DFT results

1. Li3MnTeO6 (C2): r²SCAN+U electron DOS effective mass 23 mₑ, conduction-band effective DOS at room temperature 2.9e+21 per cm³, energy distance to the next-lowest conduction band with the same spin orientation 0.87 eV, hole effective mass 12 mₑ, density-of-states mass md* for holes 15 mₑ, effective density of states in the valence band at room temperature 1.5e+21 per cm³
2. Fr2KAmF6 (Fm-3m): DFT-r2SCAN electron DOS effective mass 16 mₑ, conduction-band effective DOS at room temperature 1.6e+21 per cm³, energy distance to the next-lowest conduction band with the same spin orientation 1.60 eV, energy of the opposite-spin conduction band minimum above the CBM 1.76 eV, density-of-states mass md* for holes 33 mₑ, effective density of states in the valence band at room temperature 4.7e+21 per cm³
3. RbLiNbBr6 (P-31c): r²SCAN+rVV10 electron DOS effective mass 11 mₑ, conduction-band effective DOS at room temperature 9.4e+20 per cm³, energy distance to the next-lowest conduction band with the same spin orientation 0.00 eV, energy of the opposite-spin conduction band minimum above the CBM 0.46 eV, hole effective mass 13 mₑ, density-of-states mass md* for holes 10 mₑ
4. Ac6TcO12 (R-3): DFT-r2SCAN electron DOS effective mass 11 mₑ, conduction-band effective DOS at room temperature 8.9e+20 per cm³, energy distance to the next-lowest conduction band with the same spin orientation 0.00 eV, energy of the opposite-spin conduction band minimum above the CBM 0.40 eV, hole effective mass 4.8 mₑ, density-of-states mass md* for holes 2.6 mₑ
5. LaY3N4 (P2/c): DFT-r2SCAN electron DOS effective mass 0.39 mₑ, conduction-band effective DOS at room temperature 6.1e+18 per cm³, gap to the next-higher conduction band 0.00 eV, hole effective mass 0.63 mₑ, density-of-states mass md* for holes 1.8 mₑ, effective density of states in the valence band at room temperature 5.9e+19 per cm³
6. Er2V2O7 (Fd-3m): r²SCAN+U electron DOS effective mass 0.57 mₑ, conduction-band effective DOS at room temperature 1.1e+19 per cm³, energy distance to the next-lowest conduction band with the same spin orientation 0.00 eV, energy of the opposite-spin conduction band minimum above the CBM 1.00 eV, hole effective mass 7.2 mₑ, density-of-states mass md* for holes 16 mₑ
7. PmSI (R-3m): r²SCAN+rVV10 electron DOS effective mass 3.8 mₑ, conduction-band effective DOS at room temperature 1.9e+20 per cm³, gap to the next-higher conduction band 0.65 eV, hole effective mass 0.90 mₑ, density-of-states mass md* for holes 0.90 mₑ, effective density of states in the valence band at room temperature 2.2e+19 per cm³
8. C5H7N9 (Pc): r²SCAN+rVV10 electron DOS effective mass 5.3 mₑ, conduction-band effective DOS at room temperature 3e+20 per cm³, gap to the next-higher conduction band 0.11 eV, hole effective mass 11 mₑ, density-of-states mass md* for holes 13 mₑ, effective density of states in the valence band at room temperature 1.2e+21 per cm³